Relaxed structures from a DFT study of interstitial C near the interface of nitrided SiO2 on the polar faces of 4H-SiC

They can include metastable forms and reference structures, such as a clean host or a free molecule. Learned potentials proposed many of the starting structures, and made any amorphous part.

A periodic cell (C84H3N13O62Si122, charge -1, net moment 1 μB), relaxed in r2SCAN:
284
Lattice="11.0972 0 0 -0.4268 11.089 0 -0.4669 -0.38 26.8402" pbc="T T T"
N 7.006 2.738 0.065
C 7.092 4.086 0.225
C 7.996 0.518 0.539
C 6.239 6.611 0.608
C 2.018 2.033 0.699
C 10.141 2.926 0.71
C 3.255 7.27 0.701
C 0.235 7.965 0.689
N 8.372 8.733 0.846
N 4.894 1.244 0.925
C 1.19 5.049 0.854
N 5.37 9.546 0.873
N 2.405 10.2 0.938
N 10.531 10.946 0.868
N 4.126 4.268 0.975
N 9.307 5.898 0.953
Si 9.692 1.091 1.248
Si 5.001 7.843 1.243
Si 7.102 9.928 1.208
Si 1.551 0.297 1.331
Si 6.604 1.587 1.263
Si 3.732 2.551 1.346
Si 8.889 4.233 1.316
Si 5.742 4.937 1.328
Si 7.98 7.051 1.277
Si 1.974 8.523 1.345
Si 10.031 9.265 1.262
Si 0.755 3.307 1.383
Si 2.902 5.502 1.414
Si -0.139 6.282 1.446
Si 4.072 10.675 1.361
C 1.553 0.357 3.23
C 9.666 1.116 3.168
C 6.68 1.846 3.151
C 3.689 2.566 3.239
C 8.797 4.074 3.199
C 5.845 4.811 3.21
C 7.943 7.033 3.201
C 4.955 7.761 3.187
C 1.967 8.477 3.24
C 10.1 9.222 3.183
C 7.106 9.991 3.159
C 0.723 3.313 3.259
C 2.854 5.546 3.286
C -0.138 6.276 3.299
C 4.106 10.694 3.251
Si 6.251 0.108 3.833
Si 0.274 1.585 3.849
Si 8.383 2.336 3.8
Si 5.405 3.076 3.822
Si 7.533 5.318 3.845
Si 6.669 8.267 3.821
Si 8.809 10.467 3.805
Si 3.262 0.844 3.871
Si 2.43 3.81 3.884
Si 10.524 4.544 3.869
Si 4.562 6.05 3.864
Si 1.568 6.77 3.9
Si 9.65 7.519 3.854
Si 3.685 8.976 3.865
Si 0.694 9.719 3.854
C 6.254 0.125 5.744
C 0.277 1.591 5.749
C 8.386 2.339 5.719
C 5.413 3.081 5.733
C 7.535 5.307 5.746
C 6.673 8.262 5.742
C 8.813 10.466 5.723
C 3.266 0.856 5.769
C 2.423 3.816 5.772
C 10.52 4.551 5.759
C 4.562 6.041 5.762
C 1.564 6.773 5.789
C 9.659 7.521 5.755
C 3.687 8.984 5.772
C 0.702 9.72 5.757
Si 9.663 1.098 6.349
Si 1.556 0.356 6.373
Si 6.686 1.849 6.366
Si 3.709 2.586 6.374
Si 0.71 3.319 6.373
Si 8.806 4.067 6.358
Si 5.834 4.805 6.378
Si 2.856 5.544 6.388
Si -0.157 6.288 6.375
Si 7.954 7.031 6.378
Si 4.975 7.763 6.391
Si 1.983 8.497 6.405
Si 10.09 9.242 6.378
Si 7.106 9.982 6.368
Si 4.119 10.714 6.385
C 9.665 1.095 8.24
C 8.805 4.075 8.243
C 1.562 0.354 8.259
C 6.686 1.852 8.27
C 3.716 2.593 8.262
C 0.714 3.327 8.262
C 5.83 4.808 8.279
C 2.859 5.549 8.274
C -0.156 6.295 8.261
C 7.959 7.029 8.283
C 4.973 7.762 8.291
C 1.983 8.499 8.308
C 10.095 9.247 8.281
C 7.104 9.982 8.273
C 4.12 10.716 8.29
Si 10.072 2.827 8.837
Si -0.14 -0.116 8.905
Si 7.964 0.618 8.902
Si 4.979 1.356 8.912
Si 2.015 2.07 8.861
Si 7.111 3.58 8.905
Si 4.127 4.316 8.923
Si 1.143 5.085 8.866
Si 9.246 5.791 8.904
Si 6.253 6.532 8.92
Si 3.268 7.267 8.937
Si 0.268 8.01 8.929
Si 8.389 8.759 8.912
Si 5.4 9.482 8.923
Si 2.409 10.225 8.933
C 2.027 2.063 10.729
C 10.068 2.828 10.692
C 1.148 5.1 10.735
C -0.129 -0.105 10.818
C 7.967 0.626 10.809
C 4.975 1.359 10.815
C 7.119 3.588 10.809
C 4.13 4.321 10.842
C 9.254 5.792 10.815
C 6.258 6.535 10.824
C 0.259 8.01 10.845
C 8.393 8.771 10.815
C 5.394 9.476 10.83
C 3.261 7.262 10.85
C 2.405 10.221 10.851
Si 0.714 3.327 11.135
Si 9.689 1.136 11.416
Si 6.68 1.866 11.427
Si 3.688 2.593 11.449
Si 8.847 4.056 11.418
Si 7.973 7.04 11.424
Si 7.099 9.993 11.44
Si 1.571 0.388 11.484
Si 5.849 4.814 11.467
Si 2.827 5.534 11.481
Si -0.138 6.269 11.476
Si 4.968 7.743 11.48
Si 1.966 8.487 11.477
Si 10.098 9.274 11.46
Si 4.122 10.72 11.45
C 0.718 3.324 12.862
C 9.707 1.166 13.318
C 6.665 1.881 13.302
C 8.885 4.044 13.341
C 7.985 7.055 13.293
C 7.09 10.007 13.332
C 4.119 10.71 13.347
C 3.674 2.607 13.365
C 5.892 4.828 13.39
C 2.81 5.499 13.431
C -0.141 6.249 13.443
C 4.952 7.718 13.408
C 1.951 8.48 13.367
C 10.095 9.31 13.375
C 1.576 0.413 13.482
Si 6.235 0.16 13.949
Si 0.34 1.833 13.885
Si 8.389 2.353 13.914
Si 2.195 3.73 13.883
Si -0.391 4.377 13.89
Si 7.655 5.328 13.921
Si 3.667 8.98 13.925
Si 8.785 10.551 13.937
Si 3.318 0.886 14.008
Si 5.407 3.126 13.995
Si 9.663 7.583 13.957
Si 6.683 8.26 13.963
Si 4.541 5.959 14.059
Si 1.554 6.731 14.098
Si 0.701 9.741 14.064
C 0.713 3.291 15.184
H 6.698 8.253 15.444
O 7.972 5.447 15.533
O 3.623 0.974 15.636
O 8.375 2.189 15.554
O 3.475 8.946 15.551
O 8.533 10.738 15.573
N 6.278 0.419 15.696
O 4.555 5.686 15.704
N 9.504 7.781 15.672
N 5.358 3.111 15.762
N 0.723 9.438 15.811
N 1.631 6.809 15.887
Si 7.906 0.756 16.195
Si 5.034 1.476 16.318
H 0.695 3.267 16.273
Si 2.122 8.461 16.308
Si 9.002 6.318 16.435
O 10.376 5.451 16.72
Si -0.629 8.791 16.71
Si 5.01 4.506 16.756
Si 0.615 6.274 17.222
O 6.131 5.181 17.733
O 0.02 7.703 17.738
O 7.907 0.875 17.77
O 8.244 6.764 17.756
O 2.563 8.507 17.837
O 9.782 9.724 17.84
O 4.879 1.544 17.938
O 3.909 3.946 17.854
Si 6.905 6.349 18.551
O 1.161 5.684 18.654
O 5.999 7.685 18.7
Si 4.005 2.628 18.822
O 0.328 0.645 18.885
O 2.538 2.01 19.108
Si 7.632 0.406 19.29
O 6.04 10.356 19.328
Si 10.03 10.476 19.255
Si 2.491 8.882 19.399
O 2.123 10.451 19.491
Si 1.736 0.749 19.691
O 9.014 -0.225 19.786
Si 5.573 8.845 19.757
O 7.493 5.832 19.954
O 3.982 8.755 19.986
O 7.441 1.773 20.121
Si 0.741 6.383 20.112
O 1.454 7.862 20.118
O 4.657 2.927 20.262
O 10.204 6.238 20.258
O -0.401 9.799 20.606
Si 8.832 5.534 20.828
O 8.99 3.908 20.852
O 6.269 8.462 21.151
O 1.364 0.838 21.278
Si 7.983 2.723 21.338
O 1.357 5.679 21.443
Si 5.191 2.698 21.784
O 6.634 3.424 21.913
Si 0.158 10.627 21.922
O 5.439 1.119 22.079
O 7.58 10.482 22.15
O 8.508 6.082 22.3
O 8.74 1.842 22.454
Si 6.63 9.238 22.514
O 10.478 -0.038 22.89
O 4.161 3.241 22.886
O 1.217 9.817 22.85
Si 8.923 0.35 23.08
Si 1.518 5.827 23.057
O 5.307 9.832 23.219
O 7.408 8.221 23.446
Si 5.263 0.272 23.457
O 2.647 6.911 23.473
Si 7.756 6.662 23.604
O 3.681 0.222 23.695
O 2.003 4.422 23.668
O 0.104 6.228 23.74
O 6.47 5.834 24.032
Si 2.097 10.295 24.144
Si 3.363 3.73 24.21
O 8.438 0.105 24.605
O 6.045 0.976 24.688
O 8.805 6.673 24.816
Si 3.227 7.492 24.878
O 2.778 9.051 24.898
O 1.606 0.093 25.145
O 0.066 2.185 25.148
O 2.772 2.507 25.115
O 4.303 4.698 25.082
Si 10.27 6.109 25.063
O 4.784 7.231 25.13
O 8.415 2.432 25.168
O 10.104 4.515 25.388
Si 5.586 5.718 25.431
Si 7.446 1.11 25.562
Si 1.513 1.633 25.656
Si 9.833 2.941 25.713
O 6.722 4.408 25.922
O 2.473 6.736 26.129
O -0.186 7.179 26.132
H 0.789 4.686 26.607

A periodic cell (C84H3N13O62Si122, charge +2), relaxed in HSE06:
284
Lattice="11.0972 0 0 -0.4268 11.089 0 -0.4669 -0.38 26.8402" pbc="T T T"
C 7.961 0.563 0.626
C 2.06 2.043 0.704
N 7.264 3.414 0.678
C 6.381 6.479 0.728
C 3.304 7.27 0.684
C 0.245 7.965 0.687
C 10.196 2.931 0.772
N 5.022 1.321 0.941
C 1.254 5.04 0.876
N 8.405 8.736 0.916
N 5.427 9.518 0.894
N 10.562 10.945 0.899
N 4.216 4.252 0.96
N 9.315 5.815 1.018
N 2.473 10.223 0.952
Si 9.759 1.085 1.304
Si 5.039 7.822 1.292
Si 10.075 9.266 1.333
Si 7.121 9.91 1.326
Si 1.602 0.3 1.362
Si 6.666 1.711 1.435
Si 3.776 2.548 1.38
Si 0.835 3.306 1.445
Si 2.958 5.512 1.442
Si 8.086 7.046 1.425
Si 2.019 8.534 1.356
Si 4.146 10.694 1.389
Si 8.972 4.164 1.486
Si 5.766 4.845 1.45
Si -0.09 6.263 1.474
C 1.6 0.355 3.245
C 9.705 1.111 3.199
C 5.021 7.733 3.199
C 2.019 8.473 3.24
C 10.149 9.218 3.225
C 7.15 9.983 3.219
C 6.737 1.842 3.259
C 3.736 2.561 3.258
C 0.772 3.308 3.294
C 8.847 4.053 3.296
C 5.912 4.765 3.267
C 2.915 5.535 3.297
C -0.085 6.272 3.318
C 8.007 7.021 3.284
C 4.166 10.7 3.261
Si 6.294 0.093 3.908
Si 3.305 0.837 3.906
Si 0.325 1.576 3.894
Si 8.442 2.316 3.907
Si 5.437 3.051 3.917
Si 2.48 3.803 3.928
Si 10.593 4.546 3.935
Si 7.591 5.308 3.935
Si 4.607 6.036 3.911
Si 1.623 6.768 3.929
Si 9.719 7.517 3.924
Si 6.722 8.257 3.89
Si 3.734 8.972 3.885
Si 0.748 9.716 3.891
Si 8.863 10.458 3.867
C 6.297 0.117 5.785
C 3.311 0.85 5.786
C 0.32 1.584 5.773
C 8.435 2.328 5.779
C 5.453 3.071 5.785
C 2.47 3.81 5.795
C 10.568 4.548 5.796
C 7.578 5.298 5.796
C 4.612 6.031 5.783
C 1.614 6.767 5.802
C 9.71 7.515 5.795
C 6.717 8.254 5.778
C 3.736 8.976 5.777
C 0.75 9.714 5.775
C 8.858 10.46 5.756
Si 1.601 0.347 6.408
Si 9.713 1.087 6.405
Si 6.729 1.838 6.428
Si 3.747 2.576 6.422
Si 0.757 3.311 6.415
Si 8.855 4.061 6.416
Si 5.876 4.798 6.435
Si 2.9 5.538 6.423
Si -0.105 6.285 6.421
Si 8.002 7.026 6.432
Si 5.018 7.758 6.43
Si 2.03 8.492 6.436
Si 10.14 9.238 6.423
Si 7.152 9.975 6.418
Si 4.159 10.705 6.425
C 1.602 0.348 8.276
C 9.707 1.087 8.27
C 6.724 1.846 8.302
C 3.752 2.586 8.287
C 0.754 3.321 8.283
C 8.845 4.073 8.274
C 5.867 4.803 8.308
C 2.9 5.545 8.29
C -0.114 6.292 8.284
C 7.999 7.026 8.31
C 5.01 7.757 8.308
C 2.024 8.494 8.32
C 10.137 9.243 8.303
C 7.144 9.977 8.299
C 4.157 10.709 8.308
Si -0.099 -0.121 8.94
Si 8.003 0.613 8.94
Si 5.014 1.349 8.944
Si 2.052 2.062 8.89
Si 10.111 2.822 8.868
Si 7.149 3.576 8.942
Si 1.183 5.081 8.892
Si 9.287 5.789 8.939
Si 8.43 8.756 8.945
Si 4.162 4.311 8.956
Si 6.29 6.529 8.953
Si 3.305 7.263 8.965
Si 0.309 8.006 8.959
Si 5.437 9.477 8.952
Si 2.446 10.22 8.961
C 2.059 2.057 10.743
C 10.099 2.825 10.708
C 1.18 5.099 10.745
C -0.096 -0.107 10.834
C 8.001 0.623 10.827
C 5.005 1.355 10.829
C 7.152 3.587 10.826
C 9.287 5.791 10.83
C 6.288 6.534 10.839
C 8.427 8.77 10.829
C 5.427 9.472 10.843
C 4.161 4.319 10.854
C 3.292 7.26 10.862
C 0.292 8.008 10.857
C 2.436 10.219 10.862
Si 0.746 3.325 11.143
Si 9.723 1.134 11.436
Si 6.711 1.864 11.443
Si 8.881 4.055 11.438
Si 8.004 7.038 11.439
Si 1.601 0.386 11.505
Si 3.717 2.591 11.465
Si 5.878 4.811 11.485
Si 2.856 5.531 11.497
Si -0.106 6.267 11.495
Si 4.997 7.741 11.5
Si 1.996 8.487 11.492
Si 10.13 9.272 11.479
Si 7.131 9.99 11.458
Si 4.153 10.716 11.464
C 0.744 3.325 12.864
C 9.737 1.167 13.327
C 6.691 1.881 13.307
C 8.915 4.048 13.345
C 8.009 7.054 13.297
C 7.116 10.006 13.34
C 4.146 10.707 13.348
C 3.697 2.609 13.367
C 5.914 4.826 13.393
C 2.831 5.499 13.428
C -0.117 6.249 13.444
C 4.975 7.717 13.417
C 1.972 8.484 13.372
C 10.118 9.311 13.381
C 1.598 0.413 13.482
Si 6.262 0.16 13.95
Si 0.367 1.837 13.888
Si 8.417 2.357 13.912
Si 2.219 3.731 13.883
Si -0.363 4.378 13.894
Si 7.675 5.327 13.92
Si 3.688 8.98 13.932
Si 8.809 10.554 13.944
Si 3.341 0.884 13.996
Si 5.429 3.124 13.997
Si 9.686 7.582 13.958
Si 6.708 8.259 13.97
Si 4.558 5.955 14.057
Si 1.577 6.736 14.09
Si 0.72 9.744 14.07
C 0.741 3.295 15.177
H 6.723 8.254 15.449
O 8.4 2.204 15.547
O 7.97 5.447 15.529
O 3.64 0.963 15.616
O 3.479 8.954 15.551
O 8.555 10.751 15.576
N 6.307 0.422 15.693
O 4.545 5.668 15.694
N 9.509 7.784 15.669
N 5.37 3.104 15.76
N 0.722 9.446 15.817
N 1.64 6.82 15.868
Si 7.931 0.776 16.18
Si 5.046 1.465 16.29
H 0.723 3.267 16.264
Si 2.124 8.469 16.299
Si 8.995 6.322 16.422
Si 4.993 4.494 16.744
O 10.37 5.459 16.698
Si -0.632 8.793 16.707
Si 0.614 6.28 17.172
O 6.083 5.2 17.735
O 8.216 6.766 17.734
O 0.036 7.705 17.724
O 7.95 0.926 17.759
O 3.89 3.918 17.833
O 2.579 8.512 17.828
O 4.845 1.504 17.901
O 9.74 9.686 17.855
Si 6.849 6.4 18.495
O 1.165 5.686 18.603
O 5.951 7.744 18.626
Si 3.932 2.568 18.742
O 0.215 0.638 18.899
O 2.45 1.983 19.014
Si 7.58 0.435 19.235
O 5.95 10.433 19.23
Si 9.926 10.463 19.254
Si 2.478 8.895 19.376
O 2.041 10.443 19.477
Si 1.655 0.742 19.639
Si 5.545 8.913 19.667
O 8.899 -0.271 19.815
O 7.407 5.943 19.939
Si 0.693 6.419 20.004
O 3.97 8.803 19.997
O 7.383 1.77 20.126
O 10.153 6.276 20.118
O 1.438 7.873 20.096
O 4.574 2.763 20.208
O -0.518 9.819 20.635
Si 8.789 5.611 20.704
O 8.864 3.981 20.765
O 6.384 8.614 21.021
O 1.312 0.855 21.242
Si 7.86 2.818 21.265
O 1.222 5.694 21.37
Si 5.079 2.644 21.721
O 6.478 3.452 21.847
Si 0.044 10.7 21.886
O 5.428 1.134 22.226
O 8.582 6.172 22.206
O 8.615 2.047 22.485
Si 6.569 9.265 22.461
O 7.446 10.615 22.466
O 3.933 3.172 22.721
O 10.394 0.151 22.861
O 1.019 9.853 22.873
Si 1.343 5.867 22.955
O 5.125 9.707 23.047
Si 8.88 0.59 23.102
Si 5.12 0.117 23.427
O 2.464 6.935 23.425
O 7.303 8.214 23.409
Si 7.745 6.672 23.46
O 1.802 4.452 23.579
O 3.551 0.174 23.683
O 6.42 5.761 23.68
O -0.024 6.343 23.68
Si 3.16 3.717 24.008
Si 1.904 10.327 24.134
O 8.554 0.673 24.735
O 5.905 0.499 24.831
O 4.212 4.707 24.756
Si 5.304 5.893 24.821
O 8.682 6.601 24.77
O 4.616 7.36 24.802
Si 3.011 7.554 24.8
O 2.522 9.071 24.928
O 2.649 2.571 25.046
Si 10.213 6.245 25.031
O 1.464 0.161 25.142
O -0.044 2.269 25.197
O 10.239 4.665 25.458
Si 7.239 0.759 25.676
Si 1.435 1.687 25.658
O 8.129 3.328 25.658
Si 9.897 3.166 25.868
O 2.528 6.722 26.128
O -0.259 7.296 26.115
O 6.147 5.799 26.206
C 7.252 2.634 26.266
H 0.862 4.698 26.631

A periodic cell (C84H3N13O62Si122, charge +2), relaxed in HSE06:
284
Lattice="11.0972 0 0 -0.4268 11.089 0 -0.4669 -0.38 26.8402" pbc="T T T"
C 7.968 0.59 0.623
C 2.063 2.012 0.721
C 10.097 2.814 0.675
C 6.326 6.505 0.723
C 3.276 7.238 0.687
C 0.191 7.867 0.661
N 7.079 3.492 0.831
C 1.189 4.994 0.829
N 5.006 1.304 0.947
N 8.367 8.717 0.896
N 5.394 9.5 0.889
N 2.444 10.184 0.946
N 10.541 10.901 0.885
N 4.177 4.229 0.962
N 9.256 5.762 0.988
Si 9.733 1.029 1.332
Si 5.003 7.803 1.319
Si 1.98 8.485 1.334
Si 10.044 9.212 1.299
Si 7.088 9.9 1.301
Si 1.585 0.263 1.359
Si 3.763 2.538 1.405
Si 0.778 3.263 1.386
Si 8.894 4.099 1.434
Si 5.776 4.79 1.408
Si 2.919 5.47 1.415
Si 8.039 7.019 1.413
Si 4.12 10.671 1.389
Si 6.638 1.722 1.473
Si -0.149 6.201 1.471
C 1.577 0.328 3.239
C 9.684 1.076 3.209
C 0.728 3.275 3.25
C 4.985 7.72 3.212
C 1.984 8.444 3.224
C 10.127 9.183 3.201
C 7.124 9.967 3.202
C 6.709 1.811 3.286
C 3.716 2.541 3.27
C 8.827 4.015 3.263
C 5.874 4.766 3.255
C 2.874 5.51 3.276
C -0.123 6.232 3.31
C 7.981 7 3.272
C 4.137 10.678 3.26
Si 6.267 0.069 3.912
Si 3.282 0.816 3.906
Si 0.303 1.549 3.886
Si 8.42 2.291 3.907
Si 5.416 3.049 3.918
Si 2.443 3.78 3.906
Si 10.555 4.51 3.918
Si 7.562 5.281 3.912
Si 4.577 6.011 3.9
Si 1.589 6.738 3.913
Si 9.692 7.488 3.911
Si 6.695 8.237 3.88
Si 3.699 8.951 3.883
Si 0.721 9.688 3.879
Si 8.839 10.424 3.858
C 8.839 10.438 5.749
C 6.276 0.096 5.788
C 3.291 0.833 5.785
C 0.303 1.567 5.765
C 8.417 2.31 5.778
C 5.434 3.059 5.785
C 2.442 3.793 5.779
C 10.547 4.525 5.784
C 7.56 5.279 5.782
C 4.584 6.015 5.776
C 1.589 6.75 5.79
C 9.69 7.497 5.784
C 6.697 8.238 5.77
C 3.71 8.962 5.775
C 0.728 9.697 5.766
Si 1.583 0.331 6.402
Si 9.696 1.068 6.397
Si 6.709 1.822 6.423
Si 3.725 2.563 6.412
Si 0.736 3.295 6.407
Si 8.836 4.045 6.408
Si 5.856 4.787 6.426
Si 2.877 5.523 6.412
Si -0.126 6.266 6.409
Si 7.983 7.009 6.42
Si 4.995 7.742 6.421
Si 2.007 8.474 6.429
Si 10.122 9.218 6.415
Si 7.133 9.956 6.415
Si 4.138 10.688 6.424
C 1.589 0.338 8.271
C 9.695 1.076 8.264
C 6.711 1.837 8.298
C 3.737 2.579 8.28
C 0.741 3.311 8.277
C 8.832 4.064 8.268
C 5.854 4.797 8.302
C 2.884 5.535 8.282
C -0.128 6.281 8.275
C 7.987 7.016 8.302
C 4.996 7.748 8.302
C 2.009 8.484 8.315
C 10.125 9.232 8.298
C 7.132 9.966 8.295
C 4.143 10.7 8.307
Si 7.991 0.604 8.932
Si 5.001 1.342 8.938
Si 2.04 2.054 8.885
Si 10.099 2.813 8.86
Si 7.137 3.57 8.934
Si 4.149 4.304 8.948
Si 1.17 5.073 8.886
Si 9.275 5.782 8.931
Si 6.279 6.524 8.946
Si 8.419 8.747 8.939
Si 5.425 9.469 8.947
Si -0.537 10.958 8.934
Si 3.292 7.254 8.958
Si 0.298 7.996 8.953
Si 2.434 10.21 8.958
C 2.054 2.055 10.739
C 10.094 2.824 10.701
C 1.174 5.098 10.741
C -0.099 -0.11 10.829
C 7.995 0.622 10.82
C 4.999 1.355 10.825
C 7.147 3.587 10.818
C 4.155 4.319 10.85
C 9.282 5.792 10.825
C 6.284 6.535 10.834
C 8.424 8.769 10.826
C 5.422 9.472 10.839
C 3.286 7.259 10.859
C 0.288 8.004 10.854
C 2.432 10.217 10.862
Si 0.741 3.324 11.138
Si 9.719 1.133 11.424
Si 6.706 1.864 11.434
Si 8.876 4.057 11.428
Si 8.001 7.04 11.436
Si 1.599 0.385 11.504
Si 3.713 2.592 11.461
Si 5.875 4.814 11.477
Si 2.851 5.532 11.493
Si -0.11 6.267 11.493
Si 4.993 7.742 11.494
Si 1.992 8.486 11.492
Si 10.129 9.27 11.474
Si 7.127 9.99 11.451
Si 4.149 10.716 11.462
C 0.746 3.33 12.859
C 9.74 1.171 13.312
C 6.692 1.889 13.299
C 8.917 4.057 13.335
C 8.014 7.064 13.299
C 7.121 10.012 13.335
C 3.701 2.617 13.366
C 5.92 4.837 13.386
C 2.832 5.505 13.429
C -0.115 6.255 13.449
C 4.976 7.725 13.411
C 1.975 8.489 13.376
C 10.127 9.315 13.379
C 4.151 10.714 13.35
C 1.604 0.42 13.486
Si 6.27 0.168 13.945
Si 0.368 1.843 13.883
Si 8.422 2.366 13.89
Si 2.219 3.737 13.881
Si -0.362 4.384 13.889
Si 7.682 5.336 13.918
Si 3.691 8.987 13.934
Si 8.819 10.557 13.928
Si 3.35 0.894 14
Si 5.435 3.139 13.989
Si 4.562 5.966 14.048
Si 9.693 7.593 13.964
Si 6.71 8.266 13.964
Si 1.581 6.744 14.099
Si 0.727 9.752 14.077
C 0.737 3.301 15.174
H 6.723 8.263 15.444
O 8.422 2.22 15.524
O 7.988 5.461 15.53
O 3.67 0.986 15.618
O 3.486 8.963 15.555
O 8.583 10.754 15.563
N 6.335 0.441 15.69
O 4.56 5.696 15.687
N 9.528 7.805 15.68
N 5.396 3.136 15.756
N 0.737 9.464 15.832
N 1.651 6.833 15.882
Si 7.966 0.79 16.153
Si 5.08 1.493 16.282
H 0.718 3.274 16.261
Si 2.14 8.482 16.32
Si 9.006 6.343 16.426
Si 5.021 4.533 16.739
O 10.378 5.482 16.726
Si -0.618 8.818 16.727
Si 0.626 6.3 17.191
O 8.047 0.95 17.728
O 6.084 5.277 17.741
O 8.224 6.805 17.732
O 0.069 7.736 17.738
O 3.929 3.953 17.835
O 2.625 8.528 17.849
O 4.905 1.544 17.896
O 9.765 9.701 17.904
Si 6.855 6.475 18.501
O 1.174 5.711 18.625
Si 3.978 2.598 18.729
O 5.989 7.835 18.668
O 0.246 0.671 18.897
O 2.495 1.999 18.945
Si 7.624 0.492 19.192
O 5.969 10.527 19.164
Si 9.951 10.512 19.287
Si 2.538 8.916 19.4
O 2.059 10.457 19.486
Si 1.703 0.778 19.602
Si 5.612 9.028 19.693
O 8.918 -0.209 19.846
O 7.406 6.053 19.958
Si 0.709 6.454 20.024
O 4.037 8.881 20.039
O 7.418 1.845 20.05
O 10.16 6.41 20.099
O 1.515 7.879 20.134
O 4.588 2.778 20.212
O 8.908 4.068 20.596
Si 8.814 5.697 20.663
O -0.497 9.934 20.709
O 6.563 8.884 21.011
Si 7.92 2.921 21.14
O 1.395 0.966 21.206
O 1.136 5.663 21.389
Si 5.17 2.661 21.697
O 6.551 3.509 21.775
Si 0.581 -0.256 21.902
O 5.546 1.141 22.169
O 8.618 6.133 22.203
O 8.75 2.186 22.342
Si 6.764 9.384 22.513
O 4.089 3.147 22.772
O 1.16 9.984 22.841
O 7.636 10.746 22.823
O 10.567 0.361 22.942
Si 1.259 5.703 22.987
Si 9.068 0.848 23.117
O 5.302 9.758 23.077
Si 5.3 0.17 23.424
Si 7.758 6.671 23.428
O 7.496 8.255 23.351
O 1.885 4.311 23.497
O 2.223 6.897 23.477
O 6.368 5.872 23.597
O 3.751 0.176 23.785
O -0.134 5.893 23.78
Si 3.268 3.699 24.021
Si 2.045 10.357 24.137
O 4.521 7.396 24.605
O 6.221 0.598 24.729
O 4.199 4.791 24.758
Si 5.287 5.981 24.776
O 8.606 6.514 24.784
Si 2.93 7.517 24.771
O 8.809 1.435 24.856
O 2.507 9.048 24.917
O 2.841 2.555 25.103
Si 10.039 5.904 25.088
O 1.619 0.16 25.168
O 0.207 2.273 25.155
O 6.589 3.593 25.362
O 9.71 4.277 25.367
Si 1.623 1.673 25.695
Si 9.883 2.72 25.694
Si 7.336 1.028 25.772
O 2.537 6.7 26.127
O -0.334 6.967 26.135
C 6.791 2.814 26.238
O 6.086 6.088 26.175
H 0.773 4.656 26.579
